Calculated properties

Crystal, System, Method, Remark, Initial-state O 1s core-level shift (CLS) from the mean O binding energy in the defect-free film [eV], "ΔEB(O 1s, initial state) with respect to the same site in the defect-free cell [eV]"
low-density amorphous InGaZnO4 (5.53 g/cm³), "O atom (bonded to 2 In and 2 Ga; 2.89 Å from the defect) at an O vacancy (charge +2; the missing O was bonded to 3 In and 1 Ga; nearest metals In at 1.7 Å, Ga at 2.5 Å, In at 2.5 Å, In at 2.6 Å and Zn at 3.0 Å)", r2SCAN, "not checked against measurements; a learned potential made the glass; includes a lasting rearrangement of the glass; without the cell's charged background, about 0.2 eV higher per unit of positive charge; with the core hole its sign may differ", 0.22, -0.14